With HSE06, we obtain for the S_N–Li_Ga complex in wurtzite gallium nitride (charge 0, spin 1/2, about Cs symmetry, nucleus: Ga with 4 N at 1.94 to 1.96 Å, 3.51 Å from the atom with the most spin, mean of 2 alike) (remark: the isotropic part lacks core polarization) an isotropic ⁶⁹Ga hyperfine coupling a of -4.77 MHz and an axial ⁶⁹Ga hyperfine coupling b (A∥ = a + 2b) of 0.39 MHz.